Within DFT-PBEsol, Cu3ZnMg2Sr2Si4 in Cm, monoclinic is found to have a bulk modulus B_0 of 73 GPa.

Within DFT-PBEsol, Ni2Co3 in P4/mmm, tetragonal is found to have a bulk modulus B_0 of 240 GPa.

TiRu4W3 in I4/mmm, tetragonal was studied in PET-OMat-S (machine-learned potential), where its bulk modulus B_0 equals 265 GPa.

AgGaS2 in R-3m was studied in PET-OMat-S (machine-learned potential), where its bulk modulus B_0 equals 62 GPa. In the lab, AgGaS2 (I-42d) shows a bulk modulus of 66.8 GPa.

MnV2Ti in Fm-3m, cubic was studied in DFT-PBEsol, where its bulk modulus B_0 equals 197 GPa.

Ir3Al3Ti2 in R-3m, rhombohedral was studied in PET-OMat-S (machine-learned potential), where its bulk modulus B_0 equals 169 GPa.

Ag2NaGeSi in I4mm, tetragonal was studied in PET-OMat-S (machine-learned potential), where its bulk modulus B_0 equals 53 GPa.

Within PET-OMat-S (machine-learned potential), LaVNO in P4/mmm is found to have a bulk modulus B_0 of 128 GPa.

Within PET-OMat-S (machine-learned potential), RuZr3Si3 in C2/m, monoclinic is found to have a bulk modulus B_0 of 152 GPa.

Within DFT-PBEsol, PtMoTi2 in P4/mmm, tetragonal is found to have a bulk modulus B_0 of 202 GPa.

NbNi7 in Fm-3m was studied in DFT-r2SCAN (remark: doubtful), where its bulk modulus B_0 equals 218 GPa.

Within PET-MAD-S 1.6 (machine-learned potential), Mg3CuZn2CdSi2 in Amm2 is found to have a bulk modulus B_0 of 73 GPa.

Within SOGGA, Ni2HfY in P4/mmm, tetragonal is found to have a bulk modulus B_0 of 120 GPa.

K2Se5 in C2/m, monoclinic was studied in DFT (LDA), where its bulk modulus B_0 equals 30 GPa.

Within rVV10, VZr3Se8 in R-3m, rhombohedral is found to have a bulk modulus B_0 of 34 GPa.

Within BEEF-vdW, SrBr2 in R-3m, rhombohedral is found to have a bulk modulus B_0 of 12 GPa.

NiCr3 in Cmmm, orthorhombic was studied in SevenNet-0 (machine-learned potential) (remark: doubtful: it relaxed to a cell whose proportions differ from the given one's by over 8%), where its bulk modulus B_0 equals 218 GPa.

Within rVV10, VW3S6Se2 in P3m1, trigonal is found to have a bulk modulus B_0 of 56 GPa.

Ru2RhAl4 in R-3m was studied in DFT-r2SCAN, where its bulk modulus B_0 equals 173 GPa.

ordered ScP0.5As0.5 in R-3m, rhombohedral was studied in DFT-PBEsol, where its bulk modulus B_0 equals 98 GPa.

Pd3MnZr4 in P4/mmm, tetragonal was studied in PET-OMat-S (machine-learned potential), where its bulk modulus B_0 equals 134 GPa.

Ru5Pt4 in I4/mmm, tetragonal was studied in PET-OMat-S (machine-learned potential), where its bulk modulus B_0 equals 267 GPa.

Co15AgSn4 in P4/mmm was studied in DFT-PBEsol, where its bulk modulus B_0 equals 197 GPa.

Within PET-OMat-S (machine-learned potential), Ni4Sc8InLi3 in I4/mmm, tetragonal is found to have a bulk modulus B_0 of 38 GPa.

CdLi2SiS2Se2 in C2, monoclinic was studied in DFT-HSE06, where its bulk modulus B_0 equals 42 GPa.

Ag2Pd5Se in I4mm, tetragonal was studied in PET-OMat-S (machine-learned potential), where its bulk modulus B_0 equals 111 GPa.

SrCu3InSe4 in Ama2 was studied in SevenNet-l3i5 (machine-learned potential), where its bulk modulus B_0 equals 48 GPa.

Fe3Ta2Zr in P4/mmm, tetragonal was studied in EAM (force field), where its bulk modulus B_0 equals 153 GPa.

Ga2PbSe2Te2 in Cccm, orthorhombic was studied in DFT-PBEsol, where its bulk modulus B_0 equals 34 GPa.

Within DFT-r2SCAN, InGaBi2 in P-4m2 is found to have a bulk modulus B_0 of 39 GPa.

Within MACE-MPA-0 (machine-learned potential), Ga6NiCa in P4/mmm, tetragonal is found to have a bulk modulus B_0 of 59 GPa.

Al3Pt2U in P6/mmm, hexagonal was studied in DFT-PBEsol (remark: not the ground state), where its bulk modulus B_0 equals 151 GPa.